Calculated properties

With r2SCAN meta-GGA, we obtain for Gd3N2S in P-3m1 (remark: the magnetic order is undecided) a max. atomic moment of 6.97 μ_B, a saturation magnetization of 0.79 T, a magnitude of the spin polarization at the Fermi level of 2 % and an E(lowest non-FM order) − E(FM) of -6 meV per magnetic atom.
With r2SCAN meta-GGA, we obtain for Mn3Al2Ge in Cmmm a max. atomic moment of 3.25 μ_B, a saturation magnetization of 0.00 T, a magnitude of the spin polarization at the Fermi level of 0.00 % and an E(lowest non-FM order) − E(FM) of -74 meV per magnetic atom.
With r2SCAN meta-GGA, we obtain for CuLa3O in Cmcm, No. 63 (remark: the magnetic order is undecided) a max. atomic moment of 0.06 μ_B, a saturation magnetization of 0.06 T and a magnitude of the spin polarization at the Fermi level of 3 %.
With r2SCAN meta-GGA, we obtain for Mn31MoN32 in I4/mmm a max. atomic moment of 3.41 μ_B, a saturation magnetization of 0.04 T, a magnitude of the spin polarization at the Fermi level of 2 % and an E(lowest non-FM order) − E(FM) of -100 meV per magnetic atom.
Calculations on Hg12Mg3S16W in I-43m, No. 217 with r²SCAN+rVV10 (remark: the magnetic order is undecided) yield a max. atomic moment of 0.40 μ_B, a saturation magnetization of 0.01 T, a magnitude of the spin polarization at the Fermi level of 55 % and an E(lowest non-FM order) − E(FM) of 0.0 meV per magnetic atom.
With r2SCAN meta-GGA, we obtain for ilmenite-type MnO3Zn (remark: the magnetic order is undecided) a max. atomic moment of 2.52 μ_B, a saturation magnetization of 0.72 T and an E(lowest non-FM order) − E(FM) of 0.0 meV per magnetic atom.
With r2SCAN meta-GGA, we obtain for Ce3O2Se3 in I4/mmm (remark: the magnetic order is undecided) a max. atomic moment of 0.74 μ_B, a saturation magnetization of 0.13 T, a magnitude of the spin polarization at the Fermi level of 98 % and an E(lowest non-FM order) − E(FM) of 1 meV per magnetic atom.
With r²SCAN+U, we obtain for BaCu8Mg2O26V6 in Pm, No. 6 a max. atomic moment of 0.66 μ_B, a saturation magnetization of 0.00 T and an E(lowest non-FM order) − E(FM) of -17 meV per magnetic atom.